When N2H4* → 2 NH2* on N(CH3)2-precovered Mo(321) (3.6 N(CH3)2/nm²) (1.11 nm² cell) is calculated with optB88-vdW//rev-vdW-DF2 (remark: the same calculation in rev-vdW-DF2 missed its lab check on clean surfaces' barriers; any barrier to entering the layer is left out), the ETS − E(gas-phase reactant) is -0.82 eV. When the dissociation of adsorbed RhCl3 into adsorbed RhCl2 and Cl on Si-precovered Rh(111) (9.9 Si atoms per nm²) (1.01 nm² surface supercell) is calculated with rev-vdW-DF2 (remark: this method missed its lab check on clean surfaces' barriers), the ETS − E(gas-phase reactant) is -6.32 eV. When the reaction Ru(acac)2(CO)2* → Ru(acac)2(CO)* + CO* on Ru(10-15) precovered with 5.9 CO per nm² (1.69 nm² cell, acac: acetylacetonate) is calculated with rev-vdW-DF2 (remark: this method missed its lab check on clean surfaces' barriers; any barrier to entering the layer is left out), the ETS − E(gas-phase reactant) is -2.82 eV.